Calculated properties

The (001) surface of MgO (space group Fm-3m) (16.8 Å film) was studied in HSE06 hybrid DFT, where its EA equals 1.35 eV. As measured, MgO (Fm-3m) has an electron affinity of 1 eV.
TaZrTe₂S₂ (space group P2/m, No. 10) was studied in DFT (PBEsol) (remark: doubtful: it includes the strain energy of another functional's geometry), where its formation energy from the elements equals -0.94 eV atom⁻¹.